DFT results

compound	space group	functional	result
Y3Pd3Ga	C2/m	DFT (r2SCAN)	partial DOS of Y 4d states at E_F per eV and Y atom 0.83; partial DOS of Pd 4d states at E_F per eV and Pd atom 0.16; partial DOS of Ga 4s states at E_F per eV and Ga atom 0.044; partial DOS of Ga 4p states at E_F per eV and Ga atom 0.77
ZrAgAuZn	F-43m	DFT (r2SCAN)	partial DOS of Zr 4d states at E_F per eV and Zr atom 1.07; partial DOS of Ag 4d states at E_F per eV and Ag atom 0.075; partial DOS of Au 5d states at E_F per eV and Au atom 0.057; partial DOS of Zn 3d states at E_F per eV and Zn atom 0.015